{"formula": "Sn₃Ge₄C", "sg": "P3m1", "case": "(112̄0) surface, t_film = 8.1 Å", "xc": "HISS", "mean density of states in a window of roughly ±0.2 eV centred on E_F [states/eV per atom]": 0.291}
{"formula": "M-type GdTaO₄", "case": "(110) surface, t_film = 9.6 Å", "xc": "N12", "magnetic moment per atom [μB/atom]": 1.17}
{"formula": "tantalum tungsten titanium carbide Ta₂WTiC₄", "sg": "I4̄m2", "case": "(100) surface, t_film = 8.8 Å", "xc": "HSE06 hybrid DFT", "theoretical E_g [eV]": 0.00}
{"formula": "Na₂Fe₂OSe₂", "sg": "I4/mmm", "case": "(100) surface, t_film = 6.0 Å", "xc": "HSE06 hybrid DFT", "mean density of states in a window of roughly ±0.2 eV centred on E_F [states/eV per atom]": 0.090, "electron spin polarization in an energy window around E_F [%]": 66.24, "largest atomic spin magnetic moment [Bohr magnetons]": 3.391}
{"formula": "tin mercury sulfide SnHgS₂", "sg": "P3̄m1", "case": "tin-site germanium, 1 in every 9 substituted", "xc": "r2SCAN+SOC", "theoretical largest energy gap near the Fermi level [eV]": 0.202, "theoretical HOMO-LUMO gap [eV]": 0.202}
{"formula": "ordered Hf₀.₇₅Zr₀.₂₅S₁.₂₅Se₀.₇₅", "sg": "P3m1", "case": "neutral sulfur-on-selenium antisite defect (site 3 of 3), 36 atoms per supercell", "xc": "r2SCAN+D3(BJ)", "average displacement of first-nearest-neighbor atoms away from the defect site [Å]": -0.033, "largest host-atom relaxation distance [Å]": 0.035}
{"formula": "Be₂Zn₅S₄Se₃", "sg": "R3m", "case": "selenium-site iodine (site 1 of 3), 1 in every 9 substituted", "xc": "HSE06 hybrid DFT", "theoretical largest energy gap near the Fermi level [eV]": 2.376, "theoretical HOMO-LUMO gap [eV]": 0.000}
{"formula": "ordered Mg₀.₂₅Zn₀.₇₅Ge₀.₅Si₀.₅O₃", "sg": "P1", "xc": "r2SCAN meta-GGA", "theoretical density [g/cm³]": 4.548, "mean distance to the closest neighbouring atom [Å]": 1.744, "lattice parameter along the a axis [Å]": 5.266, "cell length b [Å]": 6.694, "unit cell dimension c [Å]": 6.721, "average distance d_avg from Mg to the 6 nearest atoms [Å]": 2.103}
{"formula": "Mg2Pt9Ag", "sg": "P4/mmm", "xc": "r2SCAN+SOC", "mean density of states in a window of roughly ±0.4 eV centred on E_F [states/eV per atom]": 0.741}
{"formula": "In₂NAs", "sg": "P1", "case": "neutral arsenic vacancy (site 1 of 3), relative to the pure elements, supercell of 24 atoms", "xc": "SOGGA11", "remark": "doubtful: it includes the strain energy of another functional's geometry", "E_form [eV]": 1.00}
{"formula": "hafnium tantalum niobium carbide HfTaNb₂C₄", "sg": "R3m", "xc": "PET-MAD-S 1.6 (machine-learned potential)", "average volume per atom [Å^3/atom]": 11.5}
{"formula": "tantalum copper germanide TaCuGe", "sg": "Pnma", "case": "(001) surface, t_film = 11.1 Å", "xc": "HSE12s+SOC", "work function Φ [eV]": 4.31}
{"formula": "Zr₂TiIn intermetallic", "sg": "P4/mmm", "case": "neutral zirconium vacancy, 32 atoms per supercell", "xc": "r2SCAN meta-GGA", "mean density of states in a window of roughly ±0.4 eV centred on E_F [states/eV per atom]": 1.093}
{"formula": "YCo₄Sn₆ intermetallic", "sg": "I4̄2m", "xc": "PBEsol+DMFT", "maximum PM-phase persistent d-shell moment [Bohr magnetons]": 0.146, "instantaneous d-shell moment (maximum over sites) [Bohr magnetons]": 1.359, "mass enhancement m*/m": 1.297}
{"formula": "Mg₂ZnS₂Se", "sg": "Cmc2₁", "case": "(100) surface, t_film = 17.9 Å", "xc": "HSE06 hybrid DFT", "CBM depth below vacuum [eV]": 2.79}
{"formula": "Ti₂CrIr intermetallic", "sg": "P4/mmm", "case": "iridium-site platinum, 1 in every 8 substituted", "xc": "r2SCAN meta-GGA", "remark": "doubtful: the cells may be in different spin or electronic states, so their differences needn't come from the stated change", "mean density of states in a window of roughly ±0.4 eV centred on E_F [states/eV per atom]": 0.606, "net spin magnetization integrated over the cell [Bohr magnetons]": 6.377}
{"formula": "lanthanum palladium arsenide La₂PdAs₂", "sg": "P6₃/mmc", "case": "palladium-site platinum, 1 in every 6 substituted", "xc": "OFR2", "remark": "doubtful: it includes the strain energy of another functional's geometry", "substitutional energy [eV]": -0.17}
{"formula": "ordered W₀.₆₂₅Mo₀.₃₇₅", "sg": "P4/mmm", "case": "(110) surface, t_film = 6.7 Å", "xc": "HSE06 hybrid DFT", "theoretical E_g [eV]": 0.00}
{"formula": "Ti4Co7Ge3Si3", "sg": "R3m", "case": "neutral Ge-on-Co antisite (6-fold site), 34-atom cell", "xc": "MS0", "mean density of states in a window of roughly ±0.4 eV centred on E_F [states/eV per atom]": 0.704}
{"formula": "Sn3Ge2Se10", "sg": "P-3m1", "case": "neutral Ge-on-Se antisite (site 5 of 5), 45-atom cell", "xc": "r2SCAN+rVV10", "remark": "doubtful: it relaxed to a cell whose proportions differ from the given one's by over 8%", "mean density of states in a window of roughly ±0.4 eV centred on E_F [states/eV per atom]": 0.219}
{"formula": "Sc₂IrPt intermetallic", "sg": "P4/mmm", "xc": "HISS", "theoretical E_g [eV]": 0.00}
{"formula": "Ba2Nb5O9", "sg": "P4/mmm", "case": "Sc substituting for Ba, 1 in 4", "xc": "WC", "remark": "doubtful: it includes the strain energy of another functional's geometry", "substitutional energy [eV]": 2.68}
{"formula": "MgHgZn2Te4", "sg": "P3m1", "case": "neutral Zn vacancy (site 1 of 2), 32-atom cell, from the pure elements", "xc": "DFT (PBEsol)", "remark": "doubtful", "E_form [eV]": 1.97}
{"formula": "vanadium tungsten silicide VW₂Si₆", "sg": "I4/mmm", "case": "(110) surface, t_film = 6.7 Å", "xc": "r2SCAN meta-GGA", "mean distance to the closest neighbouring atom [Å]": 2.515, "film thickness (nucleus to nucleus) [Å]": 4.693, "minimum interatomic distance [Å]": 2.471}